Computed values

* α-cristobalite SiO2(101) surface with 4.9 single silanol groups per nm², band of the symmetric Si-C stretch of CH3 bonded to Si (mixed with the symmetric Si-O stretch of O bonded to two Si; one mode per cell) at the reacting site before the step O-SiMe3* + SiCl4 → O-SiCl3* + SiMe3Cl (earlier: SiMe3(NMe2) binds at O-H and loses NMe2 as HNMe2), 1.6 nm² cell: HSE06-D3(BJ) (remark: not checked against measurements; less sure, as it couples to atoms that were held) integrated IR absorption intensity per cell, polarised along the surface normal 6.6 km/mol